Computed values

TaAl [P63/mmc] / PBEsol / ΔH_f -0.2 eV/atom; vs experimental value: TaAl (phase not stated): formation enthalpy = -19.2 kcal/mol (298 K)
GaAlSb2 [#29] / TPSS (remark: doubtful: it includes the strain energy of another functional's geometry) / ΔH_f 0.0 eV/atom
Au5Zn2Ga2 [C2/m] / PBEsol / ΔH_f -0.2 eV/atom
Cd2HgSeTe2 [#156] / r2SCAN+SOC / ΔH_f -0.5 eV/atom
TaNb3Ni2Si4 [Cm] / r2SCAN / ΔH_f -0.8 eV/atom
SnGeTe2 [#8] / PBEsol / ΔH_f -0.2 eV/atom
Ga3Al2P2Sb3 [#160] / PBEsol / ΔH_f -0.2 eV/atom
NbVW2O10 [#5] / r2SCAN / ΔH_f -2.4 eV/atom